First-principles data

According to B3LYP-D4/C-PCM, the second transition state in the aqueous cleavage of the Si-O bond of SiF3-OB(OH)2 (a cluster model of borosilicate glass) by HF (3 further explicit waters, etchant at 1 mol/L, associative path; at this point: Si-O forms and H transfer) has a Si-O bond distance (bond to the leaving group) of 1.697 Å, a magnitude of the imaginary vibrational frequency of 53 cm^-1, a length of the partially formed Si-O bond of 2.351 Å and an angle between the forming bond and the leaving-group bond of 81 deg. At the B3LYP-D4/C-PCM level, the intermediate in the aqueous cleavage of the Si-O bond of Si(OH)3-OSiH3 (a cluster model of SiO2) by acid hydrolysis with H3O⁺ (3 further explicit waters, etchant at 1 mol/L, associative path; at this point: adduct) shows a Si-O bond distance (bond to the leaving group) of 1.868 Å. According to B3LYP-D4/C-PCM, the third transition state in the aqueous cleavage of the Si-O bond of SiF3-OSi(OH)2F (a cluster model of SiO2) by F⁻ (3 further explicit waters, etchant at 1 mol/L, associative path; at this point: Si-O breaks and 2 H transfers) has a Si-O bond distance (bond to the leaving group) of 1.888 Å and a magnitude of the imaginary vibrational frequency of 554 cm^-1. At the B3LYP-D4/C-PCM level, the second transition state in the aqueous cleavage of the Si-O bond of Si(OSiH3)(CH3)2-OSiH3 (a cluster model of a low-k organosilicate) by HF2⁻ (3 further explicit waters, etchant at 1 mol/L, associative path; at this point: Si-O breaks and H transfer) shows a Si-O bond distance (bond to the leaving group) of 2.046 Å and a magnitude of the imaginary vibrational frequency of 162 cm^-1. According to B3LYP-D4/C-PCM, the fourth transition state in the aqueous cleavage of the Si-O bond of Si(OSiH3)2(OH)-OSiH3 (a cluster model of SiO2) by water (helped by H2PO4⁻) (3 further explicit waters, etchant at 1 mol/L, associative path; at this point: Si-O breaks) has a Si-O bond distance (bond to the leaving group) of 2.256 Å and a magnitude of the imaginary vibrational frequency of 93 cm^-1. According to B3LYP-D4/C-PCM, the first transition state in the aqueous cleavage of the Si-O bond of SiF3-OSi(CH3)3 (a cluster model of a silylated oxide or low-k film) by water (helped by H3PO4) (3 further explicit waters, etchant at 1 mol/L, associative path; at this point: Si-O forms) has a Si-O bond distance (bond to the leaving group) of 1.613 Å, a magnitude of the imaginary vibrational frequency of 156 cm^-1, a length of the partially formed Si-O bond of 2.276 Å and an angle between the forming bond and the leaving-group bond of 84 deg. At the B3LYP-D4/C-PCM level, the second intermediate in the aqueous cleavage of the Si-O bond of Si(OH)F2-OSiH3 (a cluster model of SiO2) by HF with H3O⁺ (3 further explicit waters, etchant at 1 mol/L, its parts already together, associative path; at this point: adduct) shows a Si-O bond distance (bond to the leaving group) of 1.838 Å. At the ωB97X-D3(BJ) level, the pre-reaction complex of the gas-phase reaction Si(OCH3)3(CH2CH2CH3) + SiH3OH → Si(OCH3)2(OSiH3)(CH2CH2CH3) + CH3OH (singlet; second reactant: a molecular model of a lone silanol, in its smallest model; surface modeled: silica) shows a Si–O separation for the bond that undergoes scission in the reaction of 1.65 Å, a Mayer bond order (MBO) of the Si–O bond cleaved during the reaction of 1.10, a H–O separation for the bond that undergoes scission in the reaction of 0.97 Å, a Mayer bond order (MBO) of the H–O bond cleaved during the reaction of 0.91, a silicon–oxygen distance for the bond that the reaction forms of 3.66 Å and a silicon-oxygen bond order from Mayer analysis for the bond that the reaction forms of 0.00. At the B3LYP-D4/C-PCM level, the third transition state in the aqueous cleavage of the Si-O bond of Si(OH)2F-OH by HF with H3O⁺ (3 further explicit waters, etchant at 1 mol/L, its parts already together, associative path; at this point: Si-O breaks) shows a Si-O bond distance (bond to the leaving group) of 2.569 Å and a magnitude of the imaginary vibrational frequency of 87 cm^-1. At the B3LYP-D4/C-PCM level, the third intermediate in the aqueous cleavage of the Si-O bond of Si(OSiH3)2(NH2)-OSiH3 (a cluster model of silicon oxynitride) by HF (3 further explicit waters, etchant at 1 mol/L, associative path; at this point: adduct) shows a Si-O bond distance (bond to the leaving group) of 1.718 Å, a Si-F bond length (entering group) of 1.690 Å and a new bond–leaving group bond angle of 96 deg. According to B3LYP-D4/C-PCM, the third intermediate in the aqueous cleavage of the Si-O bond of Si(OH)2F-OSi(OH)3 (a cluster model of SiO2) by water (helped by H2PO4⁻) (3 further explicit waters, etchant at 1 mol/L, associative path; at this point: adduct) has a Si-O bond distance (bond to the leaving group) of 1.955 Å. At the B3LYP-D4/C-PCM level, the second intermediate in the aqueous cleavage of the Si-O bond of Si(OSiH3)2F-OSiH3 (a cluster model of SiO2) by HF with HCl (3 further explicit waters, etchant at 1 mol/L, its parts already together, associative path; at this point: adduct) shows a Si-O bond distance (bond to the leaving group) of 1.949 Å.